compound  space group  case  method  remark  result
Cs2SnZn2Te4 (0 1 0)  C2/m, #12  9.0 Å film  vdW-DF3-opt1  -  computed energy band gap 1.08 eV
NbPd6Sb  P4/mmm, #123  -  PET-MAD-S 1.6 (machine-learned potential)  -  average volume per atom 15.9 A^3/atom
MgNi2In  P4/mmm, #123  neutral vacant nickel site (VNi), 32-atom cell  AM05  -  N(E) within ~0.4 eV of EF 0.538 states/eV per atom
PdAuNiSn2 (11-20)  P3m1, #156  4.4 Å film  r²SCAN  -  E_surf 0.81 J/m2
Ta4Ni3PtSi4  P-43m  -  GGA-PBEsol  -  average volume per atom 15.4 A^3/atom
Ti2MoFe (1 1 0)  P4/mmm, #123  8.5 Å film  EAM (force field)  -  E_surf 1.75 J/m2
Y2Ir3Ga  R-3m, #166  neutral vacant yttrium site (VY), 24-atom cell, from the pure elements  GGA-PBEsol  -  E_f 3.18 eV
Mg4Au3Cu  R-3m, #166  neutral vacant copper site (VCu), 32-atom cell, from the pure elements  HSE  doubtful: it includes the strain energy of another functional's geometry  E_f 0.10 eV